DFT-PBEsol run on BaPd3Cu2 [P6/mmm, No. 191], (21-31) facet finished: work function = 3.9 eV
DFT (r2SCAN) run on Y2CoSn6 [Cmmm, No. 65], (041) facet, ISPIN = 1 finished: work function = 4.0 eV
DFT (r2SCAN) run on Sc5MgGa3 [P6_3/mcm, No. 193], (11-22) facet finished: work function = 3.7 eV
DFT (r2SCAN) run on Fe2BeSi [I4/mmm, No. 139], (114) facet finished: work function = 4.4 eV
DFT (r2SCAN) run on Er5Ge3N [P63/mcm], (11-22) surface finished: work function = 3.4 eV
DFT (r2SCAN) run on Cu4Zn3Ga2 [R-3m, No. 166], (0001) facet finished: work function = 4.8 eV
DFT (r2SCAN) run on Tb2Ni2Sn [P4/mbm], (211) surface, no spin finished: work function = 3.6 eV
DFT (r2SCAN) run on Nb5W3 [R-3m, No. 166], (10-11) facet finished: work function = 3.5 eV
r²SCAN+rVV10 run on ThBi [Pm-3m], (211) surface finished: work function = 3.7 eV
r²SCAN+rVV10 run on Ni2GeSi [P21/m], (001) surface, no spin finished: work function = 4.6 eV
DFT (r2SCAN) run on LiSr8 [I4/mmm], (100) surface finished: work function = 2.6 eV
DFT (r2SCAN) run on YAl2 [Fd-3m], (110) surface finished: work function = 3.9 eV
DFT (r2SCAN) run on Ba3LaO4 [R-3m, No. 166], (01-15) facet finished: work function = 2.6 eV
DFT (r2SCAN) run on Hf4ZrC4 [C2/m, No. 12], (101) facet finished: work function = 3.4 eV
DFT (r2SCAN) run on Ge5Se6 [C2/m, No. 12], (10-1) facet finished: work function = 5.0 eV
r²SCAN+rVV10 run on Mn2Pd5Au5 [C2/m, No. 12], (311) facet finished: work function = 5.0 eV
DFT (r2SCAN) run on MgHfIr2 [Fm-3m], (331) surface finished: work function = 4.2 eV
r²SCAN+rVV10 run on TaNi5 [Cmmm, No. 65], (010) facet, ISPIN = 1 finished: work function = 4.5 eV
DFT (r2SCAN) run on Ge3Te4 [R-3m, No. 166], (0001) facet finished: work function = 4.9 eV
r²SCAN+rVV10 run on TaNi2Se2S [P2_1/m, No. 11], (10-1) facet, ISPIN = 1 finished: work function = 5.2 eV
DFT (r2SCAN) run on Ni2ZnSb [Fm-3m], (110) surface, no spin finished: work function = 4.5 eV
r²SCAN+rVV10 run on Co2PdNb4Te12 [C2/m], (40-1) surface, no spin finished: work function = 4.8 eV
DFT-PBEsol run on CuSi [Immm], (017) surface finished: work function = 4.6 eV
DFT (r2SCAN) run on TiReSi [P-62m, No. 189], (10-10) facet finished: work function = 4.4 eV
DFT (r2SCAN) run on NbGaGe [Fdd2, No. 43], (110) facet finished: work function = 4.4 eV
DFT (r2SCAN) run on Mg3Ga2Ge3 [Pnma, No. 62], (100) facet finished: work function = 4.2 eV
DFT (r2SCAN) run on TaSi [Immm, No. 71], (110) facet finished: work function = 4.9 eV
DFT (r2SCAN) run on cubic Laves phase SrPd2 [Fd-3m], (100) surface finished: work function = 3.0 eV
RPBE run on Fe5Co6Al [Immm], (101) surface finished: work function = 4.2 eV
DFT (r2SCAN) run on Mn5Al [P2/m, No. 10], (013) facet finished: work function = 4.4 eV
r²SCAN+rVV10 run on TiP [P6_3/mmc, No. 194], (10-12) facet finished: work function = 3.4 eV
r²SCAN+D4 run on Al2Te3 [R-3m, No. 166], (0001) facet finished: work function = 5.5 eV